formula; space group; theory; lowest optical phonon at the zone centre (negative if imaginary) [cm⁻¹]
Rb2NaTcO4; I-4; r2SCAN+D3(BJ); 70.86